Simulation summary

Formula & Space group & Case & Method & Lattice contribution to the thermal conductivity along a within one grain of size 100 nm [W/m-K] & Lattice thermal conductivity along the b axis within a single 100 nm grain [W/m-K] & Phonon thermal conductivity in the c direction inside one 100 nm grain [W/m-K] \\
\hline
GeSbP & Pm & at T = 600 K & r²SCAN+rVV10 & 2.1 & 5.7 & 1.5 \\
Sc2VO4(AsO4) & I-4m2 & at 300 K & r2SCAN & 3.8 & 3.8 & 3.6 \\